Simulation summary

Formula  Case  Functional  Remark  Result
clean anatase TiO₂(101)  etch step *OH + *OH → *O + H2O(g) (H2O forming from OH and a neighbouring OH; once the site has reacted with 2 HF), 1.16 nm² surface cell  ωB97M-V//r²SCAN+rVV10  not checked against measurements; the initial surface may have a lower form  reaction energy to the separated products 1.17 eV; ΔE_rxn before desorption of the products 0.40 eV
amorphous HfO2 with 6.7 OH per nm²  reaction O-H* + HfCp2Me2 → O-Hf(C5H5)2Me* + CH4 (HfCp2Me2 = bis(cyclopentadienyl)dimethylhafnium) at a full inhibitor layer of acetic acid (bound by AcOH + OH* → C2H3O2* + H2O; 6.7 per nm²), less one molecule per cell,, 1.19 nm² cell  HSE06-D3(BJ)//r²SCAN+rVV10  not checked against measurements; a surface atom is drawn up, over an unknown barrier; one patch of a glass that a learned potential made  energy of the adsorbed products relative to the separated reactants -1.49 eV; reaction energy including product desorption, relative to the separated reactants -1.26 eV
the reaction CHC* → CH* + C* on Ru(0001) precovered with 3.9 CO per nm²  1.02 nm² cell  r²SCAN+rVV10//rev-vdW-DF2  not checked against measurements  energy change of the surface reaction, each species adsorbed on its own -0.25 eV
the reaction cyclo[CH(SiH)CHCHCHCH]* → (Cp)* + SiH* on Si-terminated C54-TiSi2(111)  -  RPBE//rev-vdW-DF2  not checked against measurements; the surface itself rearranges  energy change of the surface reaction, each species adsorbed on its own 0.07 eV
conversion of NH₃* and Cl* to NH₂* and HCl* on the Si-terminated (210) facet of TiSi (unit cell with b < c < a)  -  rev-vdW-DF2  not checked against measurements  energy change of the surface reaction, each species adsorbed on its own 1.46 eV
model SiOCH: methylated a-SiO₂, 2.8 Si-CH₃ nm⁻², 1.4 OH nm⁻²  reaction O-H* + Mo(NMe2)4 → O-Mo(NMe2)3* + HNMe2 (Mo(NMe2)4 = tetrakis(dimethylamido)molybdenum), 1.45 nm² supercell  HSE06-D3(BJ)//r²SCAN+rVV10  not checked against measurements; one patch of a glass that a learned potential made; the slab may have a lower form  reaction energy including product desorption, relative to the separated reactants -0.92 eV; reaction energy including product desorption, relative to the separated reactants, with the surface annealed -0.99 eV
the reaction Si2H6* + F* → SiH3SiH2* + HF* on Si-terminated MnP-type RhSi(011) (axes b < a < c)  -  RPBE//rev-vdW-DF2  not checked against measurements; an adsorbate has partly split  energy change of the surface reaction, each species adsorbed on its own 0.42 eV
clean W(110)  reaction AlMe3 → AlMe2* + Me* (AlMe3 = trimethylaluminium) at a full inhibitor layer of bis(dimethylamino)dimethylsilane (bound by SiMe2(NMe2)2 → SiC4H12N* + C2H6N*; 1.3 per nm²), less one molecule per cell,, 1.48 nm² supercell  rev-vdW-DF2//r²SCAN+rVV10  not checked against measurements  energy of the adsorbed products relative to the separated reactants -2.10 eV
loss of one H atom from adsorbed TiH(NH) to the N/Ti-terminated TiN(100) surface, leaving Ti(NH)* and H*  -  RPBE//rev-vdW-DF2  this method puts whole depositions too far uphill  energy change of the surface reaction, each species adsorbed on its own 1.15 eV
(2×1) Si(100) with F on every dimer atom, one each  etch step (*Si)2(*SiF)Si• + F2(g) → (*Si)2(*SiF)SiF + F(g) (the dangling bond taking F from F2), 1.18 nm² surface cell  HSE06-D3(BJ)//r²SCAN+rVV10  not checked against measurements; other bonds change too  reaction energy at infinite separation of both reactants and products -4.05 eV
dissociation of adsorbed MoOBr₂ into MoOBr* and Br* on Si-terminated t-MoSi₂(112) (tetragonal)  -  rev-vdW-DF2  this method puts whole depositions too far uphill  energy change of the surface reaction, each species adsorbed on its own -0.60 eV
loss of one H atom from adsorbed CH₃CH(CH₃)O to the surface, forming CH₃C(CH₃)O* and H*, on Al-terminated Al₃Ti(110)  -  RPBE//rev-vdW-DF2  not checked against measurements  energy change of the surface reaction, each species adsorbed on its own 1.36 eV
Ge(100)-(2×1), with one Cl on each dimer atom  etch step (*Ge)2(*GeCl)GeCl + Cl(g) → (*Ge)(*GeCl)GeCl2 + *Ge• (Cl• breaking the Ge-Ge back bond), 1.28 nm² cell  HSE06-D3(BJ)//r²SCAN+rVV10  not checked against measurements; its electronic state is in doubt; without the halogen atom's spin-orbit coupling  reaction energy ΔE = E(product) − E(separated reactants), most favorable site found -1.37 eV
elementary step CHCCH* → CHC* + CH* on Si-terminated PtSi(011) (b < a < c setting)  -  rev-vdW-DF2  not checked against measurements; the surface itself rearranges  energy change of the surface reaction, each species adsorbed on its own 1.72 eV
TaNCl₂* → TaCl₂* + N* on ε-TaN(10-11) (N-terminated)  -  optB88-vdW//rev-vdW-DF2  this method puts whole depositions too far uphill  energy change of the surface reaction, each species adsorbed on its own 1.13 eV
Si₄₄N₆₂H₂₆ model of a-SiN:H with 20% hydrogen content  reaction Si-N + H2 → Si-H + H-N of one molecule with one Si-N bond, 3-bond average, typical sites  r²SCAN on r²SCAN+rVV10 geometries  the same calculation in r2SCAN+rVV10 missed its lab check on reaction energies; the glass is a bond-switching model; at some sites the attacked bond doesn't fully break  net reaction energy E_rxn (reference: molecule in vacuum and empty glass matrix, negative values favorable) 1.79 eV
Si₀.₅Ge₀.₅(100)-(2×1) surface, each dimer atom capped by one F  etch step (*Ge)2SiF2 + F(g) → (*Ge)SiF3 + *Ge• (F• breaking the Si-Ge back bond, from the Si side; once the site has reacted with 1 F2), initial Si site coordination: 2 F at 1.58/1.59 Å + 2 Ge at 2.37/2.37 Å, A_cell = 1.22 nm²  RPBE//r²SCAN+rVV10  not checked against measurements; a structure isn't fully relaxed; its electronic state is in doubt; one random arrangement of the alloy  ΔE from the separated reactants to the product -4.01 eV
reaction cyclo[C(CH2CH3)CH2CH2CHCH]* → EtCpH* + H* on Ni(111)  EtCpH: 1-ethylcyclopentadiene  r²SCAN+rVV10//rev-vdW-DF2  not checked against measurements  energy change of the surface reaction, each species adsorbed on its own -0.28 eV
CoCl₂* dissociation to CoCl* + Cl* at the (0001) surface of cobalt  -  RPBE//rev-vdW-DF2  this method puts whole depositions too far uphill  energy change of the surface reaction, each species adsorbed on its own -0.19 eV
borophosphosilicate glass with three B and two P to 14 Si (modelled as Si28B6P4O75)  reaction B-O + H2 → B-H + H-O of one molecule with one B-O bond, at one 1.37 Å bond picked for a low transition state, with the attacked B bonded to 3 O, and the leaving O to 1 B and 1 Si at an angle of 129° to the bond  r²SCAN+rVV10  this method missed its lab check on reaction energies; the glass is a bond-switching model  net reaction energy E_rxn (reference: molecule in vacuum and empty glass matrix, negative values favorable) 0.43 eV
CH₂C(O)CHCCHC* dissociation into CCHCCHCO* and CH₂* on Rh(111)  -  optB88-vdW//rev-vdW-DF2  not checked against measurements  energy change of the surface reaction, each species adsorbed on its own 0.34 eV
the reaction CHNH* → HCN* + H* on Si-terminated NiSi2(111)  -  r²SCAN+rVV10//rev-vdW-DF2  not checked against measurements  energy change of the surface reaction, each species adsorbed on its own 0.39 eV
the reaction C2H4* → CH2CH* + H* on Al/Sc-terminated Al3Sc(111)  -  r²SCAN+rVV10//rev-vdW-DF2  not checked against measurements  energy change of the surface reaction, each species adsorbed on its own 0.21 eV
CHCHCC* dissociation into CHCC* and CH* on Cu(111)  -  optB88-vdW//rev-vdW-DF2  not checked against measurements  energy change of the surface reaction, each species adsorbed on its own 1.63 eV